Computed values

Q: What does r²SCAN+rVV10 on rescaled PBEsol geometries give for B atom adsorption on the (111) surface of Cu [Fm-3m] (close-packed, square-faceted A steps separated by 12.4 Å terraces on unreconstructed vicinal (557), one B for every 7.6 Å of step) (remark: this method missed its lab check)?
A: The binding energy to the step (from its best terrace site to its best step site, positive if it gathers at steps) is 1.13 eV, the change in the step energy per length (on moving the B from the terrace to the step) is -149 meV/Å, the log10 of the ratio of its best step site's occupancy to its best terrace site's (dilute Boltzmann estimate at 25 °C) is 19.1, the log10 of the ratio of its best step site's occupancy to its best terrace site's (dilute Boltzmann estimate at 200 °C) is 12.0 and the log10 of the ratio of its best step site's occupancy to its best terrace site's (dilute Boltzmann estimate at 400 °C) is 8.5.